1. K2LaBiSe4 in P2/m: r2SCAN meta-GGA maximum zone-centre phonon frequency ω_max of the modelled cell 168.2 1/cm
2. Sr3CaSb8 in Cm: PET-OMat-S (machine-learned potential) average volume per atom 31.8 Å3/atom
3. BaZnAl3 in I-4m2: PET-MAD-S 1.6 (machine-learned potential) (remark: without LO-TO splitting) highest-frequency Γ mode without LO–TO splitting 295 1/cm
4. Ga₃AuCa₂ in #8: DFT-LDA electronic density of states near the Fermi level (within about 0.2 eV) 0.435 states/eV per atom
5. OsNaRbO₄ in #82: WC lowest optical-branch frequency at the BZ center (negative for an imaginary mode) 89.14 1/cm
6. Pd₂VTiSi₄ in #123: DFT (PBEsol) lowest optical-branch frequency at the BZ center (negative for an imaginary mode) 93.28 1/cm
7. CuTi₂Ge in #123, +0.5% biaxial strain in the (001) plane: optB88-vdW average volume per atom 14.9 Å3/atom
8. Nb3VPt6Zn2 in I4mm: r2SCAN meta-GGA electronic density of states near the Fermi level (within about 0.4 eV) 0.507 states/eV per atom, maximum zone-centre phonon frequency ω_max of the modelled cell 253.6 1/cm, mixing energy relative to V₂Pt₃Zn and Nb₂Pt₃Zn in the P4/mmm structure 6.780 meV/atom